DFT results

1. trigonal Cd2P2Sr in No. 164: r²SCAN+SOC intrinsic carrier concentration at 600 K 2e+14 cm⁻³, intrinsic carrier concentration at 900 K 2.6e+16 cm⁻³
2. orthorhombic Ca3Cl2GeO4 in No. 62: r2SCAN meta-GGA (remark: without LO-TO splitting) highest optical phonon frequency at Γ 781 cm-1
3. Sr2As6O11 in P1, holes: r²SCAN+SOC Seebeck coefficient α for a doping density of 1e+18/cm³ at 900 K 740 uV/K, Seebeck coefficient α for a doping density of 1e+19/cm³ at 900 K 541 uV/K, Seebeck coefficient α for a doping density of 1e+20/cm³ at 900 K 343 uV/K, Seebeck coefficient α for a doping density of 1e+21/cm³ at 900 K 148 uV/K
4. trigonal GeNiO6Te in No. 163: r²SCAN+U rms vibrational amplitude of nickel along a single axis at T = 0 K 0.041 angstrom, rms vibrational amplitude of germanium along a single axis at T = 0 K 0.033 angstrom, rms vibrational amplitude of tellurium along a single axis at T = 0 K 0.028 angstrom, rms vibrational amplitude of oxygen along a single axis at T = 0 K 0.050 angstrom
5. trigonal As4Ca3Cu2Zn2 in No. 164: r2SCAN meta-GGA square root of the c-axis mean-square displacement (MSD) of Ca at 298 K 0.093 angstrom, root-mean-square displacement of calcium perpendicular to the c axis at 298 K 0.096 angstrom, square root of the c-axis mean-square displacement (MSD) of Cu at 298 K 0.113 angstrom, root-mean-square displacement of copper perpendicular to the c axis at 298 K 0.088 angstrom, square root of the c-axis mean-square displacement (MSD) of Zn at 298 K 0.111 angstrom, root-mean-square displacement of zinc perpendicular to the c axis at 298 K 0.102 angstrom
6. monoclinic CoGe2O6Sr in No. 15, T = 600 K: r²SCAN+U ω at 50% κph accumulation 58 cm-1, ω at 90% κph accumulation 197 cm-1
7. rhombohedral CMgN2 in No. 166, electron transport: HSE06+SOC Seebeck coefficient α for a doping density of 1e+18/cm³ at 600 K -675 uV/K, Seebeck coefficient α for a doping density of 1e+19/cm³ at 600 K -477 uV/K, Seebeck coefficient α for a doping density of 1e+20/cm³ at 600 K -282 uV/K, Seebeck coefficient α for a doping density of 1e+21/cm³ at 600 K -112 uV/K
8. tetragonal AgGaSe4Sn in No. 82, T = 300 K: r²SCAN+rVV10 κph ∥ a 2.0 W/(m·K), lattice thermal conductivity κl in the b direction 2.0 W/(m·K), c-axis lattice thermal conductivity 2.2 W/(m·K)
9. rhombohedral BaF6Ru in No. 166: r2SCAN meta-GGA net magnetic moment μ 0.00 μB per atom
10. B2 AlRh, T = 300 K: r2SCAN meta-GGA ω at 50% κph accumulation 109 cm-1, ω at 90% κph accumulation 192 cm-1
11. monoclinic AgAlO8S2 in No. 12, electron transport: HSE06+SOC Seebeck coefficient α for a doping density of 1e+18/cm³ at 900 K -572 uV/K, Seebeck coefficient α for a doping density of 1e+19/cm³ at 900 K -375 uV/K, Seebeck coefficient α for a doping density of 1e+20/cm³ at 900 K -188 uV/K, Seebeck coefficient α for a doping density of 1e+21/cm³ at 900 K -53 uV/K
12. monoclinic Bi3BrSe4 in No. 12: r²SCAN+rVV10 root-mean-square displacement of bromine atoms along a at 298 K 0.152 angstrom, root-mean-square displacement of bromine atoms along b at 298 K 0.147 angstrom, square root of the c-axis mean-square displacement (MSD) of Br at 298 K 0.137 angstrom
13. Sr5N2Se2 in C2/m: HSE06 hybrid DFT high-frequency dielectric constant 5.10, refractive index (RI) 2.26, optical anisotropy Δn 0.042, sub-gap reflectivity R 0.149, electronic part of the polarisability (αel) 32.3 Å³ per formula unit
14. monoclinic Ba2CaSnTe4 in No. 10, electron transport: r²SCAN+SOC Seebeck coefficient α for a doping density of 1e+18/cm³ at 900 K -648 uV/K, Seebeck coefficient α for a doping density of 1e+19/cm³ at 900 K -450 uV/K, Seebeck coefficient α for a doping density of 1e+20/cm³ at 900 K -258 uV/K, Seebeck coefficient α for a doping density of 1e+21/cm³ at 900 K -101 uV/K
15. CrW3O12 in P1, electrons: r²SCAN+SOC Seebeck coefficient α for a doping density of 1e+18/cm³ at 900 K -834 uV/K, Seebeck coefficient α for a doping density of 1e+19/cm³ at 900 K -636 uV/K, Seebeck coefficient α for a doping density of 1e+20/cm³ at 900 K -438 uV/K, Seebeck coefficient α for a doping density of 1e+21/cm³ at 900 K -238 uV/K
16. HgIn2S4 in Fd-3m, at 300 K: r2SCAN meta-GGA median MFP of heat-carrying phonons 11 nm, median velocity of the phonons responsible for heat conduction 1.9 km s⁻¹, median phonon scattering time for heat-carrying modes 6.6 ps
17. Ag2Cr3SbS8 in R-3m, at 300 K: r2SCAN meta-GGA phonon thermal conductivity 4.6 W/(m·K), lattice contribution to thermal conductivity in the isotopically pure limit 4.7 W/(m·K), lattice thermal conductivity κL for 100 nm grains 2.7 W/(m·K), lattice contribution to the thermal diffusivity 2.4 mm²/s, CV 1.89 MJ/(m³ K), anharmonic phonon line width in % of frequency (heat-capacity-weighted average) 1.2
18. LaRu2GeN in Cmcm: r2SCAN meta-GGA plasma energy ħω_p along a 2.7 eV, b-axis plasma energy 3.6 eV, plasma frequency ωp along c 3.8 eV
19. trigonal CaMn8S16 in No. 164: r²SCAN+rVV10 square root of the c-axis mean-square displacement (MSD) of Ca at 298 K 0.089 angstrom, root-mean-square displacement of calcium perpendicular to the c axis at 298 K 0.120 angstrom, square root of the c-axis mean-square displacement (MSD) of Mn at 298 K 0.103 angstrom, root-mean-square displacement of manganese perpendicular to the c axis at 298 K 0.078 angstrom, square root of the c-axis mean-square displacement (MSD) of S at 298 K 0.103 angstrom, root-mean-square displacement of sulfur perpendicular to the c axis at 298 K 0.090 angstrom
20. C15 Al2Ca in No. 227: r2SCAN meta-GGA plasma frequency 6.0 eV, rms Fermi velocity 0.85 ×10⁶ m/s, N(EF) for both spins 0.41 per eV per atom, λ 0.34, transport electron-phonon coupling constant 0.33, energy below which phonons contribute 50% of the transport coupling constant λtr 26 meV
21. hexagonal AgErSi in No. 189: r²SCAN+SOC (remark: The undoped crystal's own electrons and holes change the coefficient by 10 μV/K or more up to 10²¹ per cm³ at 300 K, up to 10²¹ at 600 K and up to 10²¹ at 900 K, and the second set's often at heavier doping and lower temperature too. Those values, of which some even have their sign reversed, hang on the overlap, and on giving electrons and holes the same relaxation time. r2SCAN can close a real gap. In the DFT code and without spin-orbit coupling, HSE06 gives these bands no gap) intrinsic electrical conductivity divided by the relaxation time at 300 K 41 ×10¹⁸ per Ω m s, intrinsic electrical conductivity divided by the relaxation time at 600 K 45 ×10¹⁸ per Ω m s, intrinsic electrical conductivity divided by the relaxation time at 900 K 50 ×10¹⁸ per Ω m s
22. AlB2-type B2Ti in No. 191: r2SCAN meta-GGA square root of the c-axis mean-square displacement (MSD) of Ti at 298 K 0.045 angstrom, root-mean-square displacement of titanium perpendicular to the c axis at 298 K 0.045 angstrom, square root of the c-axis mean-square displacement (MSD) of B at 298 K 0.061 angstrom, root-mean-square displacement of boron perpendicular to the c axis at 298 K 0.053 angstrom
23. β-Fe2O3, T = 600 K: r²SCAN+U ω at 50% κph accumulation 73 cm-1, ω at 90% κph accumulation 179 cm-1
24. K2B2S7 in C2/c, electrons: r²SCAN+SOC Seebeck coefficient α for a doping density of 1e+18/cm³ at 600 K -701 uV/K, Seebeck coefficient α for a doping density of 1e+19/cm³ at 600 K -503 uV/K, Seebeck coefficient α for a doping density of 1e+20/cm³ at 600 K -305 uV/K, Seebeck coefficient α for a doping density of 1e+21/cm³ at 600 K -111 uV/K
25. monoclinic Ba2Bi2O2Se3 in No. 12: r²SCAN+rVV10 cV(298 K) 0.218 J/g·K
26. hexagonal Cl9Cr2In3 in No. 194: r²SCAN+U+rVV10 net magnetic moment μ 0.00 μB per atom
27. tetragonal In3Rh in No. 136, hole carriers: r²SCAN+SOC (remark: The undoped crystal's own electrons and holes change the coefficient by 10 μV/K or more up to 10²¹ per cm³ at 300 K, up to 10²¹ at 600 K and up to 10²¹ at 900 K, and the second set's often at heavier doping and lower temperature too. Those values, of which some even have their sign reversed, hang on the overlap, and on giving electrons and holes the same relaxation time. HSE06 gives these bands no gap) Seebeck coefficient α for a doping density of 1e+18/cm³ at 900 K -16 uV/K, Seebeck coefficient α for a doping density of 1e+19/cm³ at 900 K -16 uV/K, Seebeck coefficient α for a doping density of 1e+20/cm³ at 900 K -16 uV/K, Seebeck coefficient α for a doping density of 1e+21/cm³ at 900 K -22 uV/K
28. Te3Se4 in C2/m: r²SCAN+rVV10 (remark: has imaginary modes) phonon ω_min (imaginary modes negative) -85 cm-1, phonon cut-off frequency ν_max 214 cm-1
29. trigonal SiTe3Y in No. 162, hole carriers: HSE06+SOC Seebeck coefficient α for a doping density of 1e+18/cm³ at 900 K 649 uV/K, Seebeck coefficient α for a doping density of 1e+19/cm³ at 900 K 462 uV/K, Seebeck coefficient α for a doping density of 1e+20/cm³ at 900 K 269 uV/K, Seebeck coefficient α for a doping density of 1e+21/cm³ at 900 K 104 uV/K
30. chalcopyrite BeN2Si, hole carriers: r²SCAN+SOC Seebeck coefficient α for a doping density of 1e+18/cm³ at 600 K 795 uV/K, Seebeck coefficient α for a doping density of 1e+19/cm³ at 600 K 596 uV/K, Seebeck coefficient α for a doping density of 1e+20/cm³ at 600 K 399 uV/K, Seebeck coefficient α for a doping density of 1e+21/cm³ at 600 K 206 uV/K
31. tetragonal AlAs3In2 in No. 119: r²SCAN+rVV10 dω_max/dP 5.1 cm-1/GPa, Grüneisen constant of the highest-frequency vibration 0.95, lowest mode gamma of vibrations at 50 cm-1 or higher -1.6, K0 66 GPa
32. monoclinic AgBaBiS3 in No. 11: r²SCAN and r²SCAN+rVV10 low-frequency dielectric constant 38.3